Computed values

- GaInSSe (P-6m2), -3% uniaxial strain parallel to [1-100]: PBE+D3(BJ) volume 24.9 Å³ per atom
- Al2AsP (R3m), (0001) in-plane biaxial strain of +1%: GFN1-xTB (tight binding) strain energy 1.894 meV per atom, average in-plane stress (tensile positive) 1.393 GPa
- HfO8Ti2Zr (C222), (001) in-plane biaxial strain of -1.5%: DFT-PBEsol strain energy 3.713 meV per atom, average in-plane stress (tensile positive) -2.962 GPa
- manganese dioxide (MnO2) (Pnnm), +2% uniaxial strain parallel to [001]: DFT-PBEsol distance from O to its farthest first-shell neighbor 1.879 angstrom, ⟨ε_⊥⟩ -0.622 %
- HgZnSe2 (P3m1): Stillinger-Weber (force field) polycrystalline shear modulus in the Voigt-Reuss-Hill approximation 22.79 GPa, Young's modulus E in the Hill approximation 60.59 GPa, stiffness matrix element C11 100.1 GPa, stiffness matrix element C12 47.17 GPa, stiffness matrix element C13 38.66 GPa, stiffness matrix element C33 86.00 GPa
- AgCr3Cs2F12 (R-3m): PBE+U formation energy -2.91 eV/atom
- HgO2Pt (P21/c): SevenNet-0 (machine-learned potential) (remark: doubtful: it relaxed to a cell whose proportions differ from the given one's by over 8%; without LO-TO splitting) highest optical phonon frequency at Γ 532 1/cm
- Al5As2P3 (Imm2): DFT-PBE calculated band gap E_g 1.31 eV
- AsPb2S6Ta (C2/m): SevenNet-l3i5 (machine-learned potential) lowest zone-center optical phonon frequency (negative if imaginary) -123.9 1/cm
- AlAsIn2P2 (P3m1): LAK volume 25.6 Å³ per atom
- Al3Ga4InSb8 (R3m): PET-MAD-S 1.6 (machine-learned potential) stiffness matrix element C44 22.76 GPa, Poisson's ratio ν_H in the Hill approximation 0.271, empirically estimated Vickers hardness 3.935 GPa, longitudinal wave velocity of the polycrystalline aggregate 4.059 km/s, polycrystalline transverse sound velocity 2.276 km/s, elastic Debye temperature θ_D 243.0 K
- niobium ditelluride (NbTe2), 2D form: PET-MAD-S 1.6 (machine-learned potential) lowest zone-center optical phonon frequency (negative if imaginary) 94.99 1/cm